Si0.5Ge0.5(100)-p(2×2) (clean, asymmetric-dimer model), surface Ge atom (bonded to 3 Si, and to C of the adsorbate; 0.5 Å below the adsorbate-free surface's top heavy atom) beside intact adsorbed RuCp2, coverage 0.82 per nm² by HSE06 ΔSCF on r2SCAN+rVV10 geometries (remark: its lab check passed, but had no case like this; one random arrangement of the alloy; partly dissociated, with a bond stretched by over 18%; a 3p hole stands in for the 3d one) -> Ge 3d5/2 BE (vs. E_vac of the adsorbate-free surface, one-point calibration to experiment) 33.94 eV, XPS chemical shift of Ge 3d5/2 from the substrate component 0.00 eV
pristine p(2×2)-reconstructed Ge(100) with buckled dimers, surface Ge atom (bonded to H and 3 Ge; 0.5 Å below the adsorbate-free surface's top heavy atom; one of 2 alike) beside the adsorbed product of the step H2 → H* + H* (H2 dissociates at a bond to H), coverage 0.78 per nm² by HSE06 ΔSCF on r2SCAN+rVV10 geometries (remark: a 3p hole stands in for the 3d one; the product may have lower forms) -> Ge 3d5/2 BE (vs. E_vac of the adsorbate-free surface, one-point calibration to experiment) 33.84 eV, XPS chemical shift of Ge 3d5/2 from the substrate component 0.02 eV